When [Sb(C2H4NO2)(OH)3]⁻ in aqueous solution (seesaw, singlet, ligand bound by 1 amine N; ligand, in any protonation state: glycinate) is calculated with B3LYP-D4/C-PCM with 12 explicit outer waters, the mean bond length from Sb to the ligand's amine N is 2.515 Å, the mean bond length from Sb to hydroxide is 2.061 Å, the number of hydrogen bonds donated to the outer waters is 3 and the number of hydrogen bonds accepted from the outer waters is 7.